DFT-r2SCAN predicts that an interstitial Ga solute atom in hydrogen-containing amorphous silicon nitride (SiN:H, 20% H) (charge 0, mean over cells' lowest sites) (remark: not checked against measurements; the glass is a bond-switching model; the guest binds to a flaw of the glass in some cells) has an E_sol vs. bulk Ga of 1.52 eV and a solution energy (atomic Ga reference) of -1.31 eV.